According to r2SCAN+rVV10, a substrate-free film with 6 layers of cations cut parallel to (001) from a theta-phase Al2O3 crystal (C2/m) (indexed on a 11.8 × 2.9 × 5.6 Å cell, 2×1 cell, with 2 HF taken up on each face per 34 Å² cell) (remark: not checked against measurements) has a tensile (+) or compressive (−) surface stress along the cell's 5.81 Å axis of -1.13 N/m, a transverse surface stress (90° to the 5.81 Å cell axis, tensile > 0) of -0.41 N/m and an absolute off-diagonal component of the surface stress tensor, with one axis along the 5.81 Å cell edge of 0.02 N/m.